Simulation summary

1. Zn2SnSe4 [I-4], Mn on Sn's site: r2SCAN+rVV10 with HSE06 band edges transition level above valence band (0/-1) 0.77 eV, transition level below conduction band (0/-1) 1.00 eV, transition level above valence band (-1/-2) 1.25 eV, transition level below conduction band (-1/-2) 0.52 eV